Simulation summary

Within r²SCAN, monoclinic LaCuMgSe3 (lanthanum copper magnesium selenide) [P21/m] is found to have an isochoric specific heat at 298 K of 0.310 J/(g K). Within r²SCAN, gamma-alane is found to have an isochoric specific heat at 298 K of 1.31 J/(g K). Within r2SCAN+rVV10, monoclinic Ag2CdSiTeSe3 [Cm] is found to have an isochoric specific heat at 298 K of 0.261 J/(g K). cubic strontium yttrium oxide (SrY2O4) [Fd-3m] was studied in r²SCAN, where its isochoric specific heat at 298 K equals 0.440 J/(g K). Within r2SCAN+U, SrCrAsO6 [P312] is found to have an isochoric specific heat at 298 K of 0.523 J/(g K). Within r2SCAN+U, monoclinic Co2(AsO4)Cl [P21/m] is found to have an isochoric specific heat at 298 K of 0.532 J/(g K). orthorhombic sodium iron trifluoride (NaFeF3) [Cmcm] was studied in r2SCAN+U, where its isochoric specific heat at 298 K equals 0.812 J/(g K). monoclinic tin(IV) pyrophosphate (SnP2O7) [P21/c] was studied in r²SCAN, where its isochoric specific heat at 298 K equals 0.534 J/(g K). Within r²SCAN, rhombohedral dysprosium aluminum borate (DyAl3(BO3)4) [R32] is found to have an isochoric specific heat at 298 K of 0.606 J/(g K). Ti2VO5 [C2/c] was studied in r2SCAN+U, where its isochoric specific heat at 298 K equals 0.659 J/(g K). Within r²SCAN, tetragonal AgMgAsO4 [I-4] is found to have an isochoric specific heat at 298 K of 0.482 J/(g K). Within r2SCAN+rVV10, monoclinic Ba2SiSe2S2 [P21/m] is found to have an isochoric specific heat at 298 K of 0.305 J/(g K).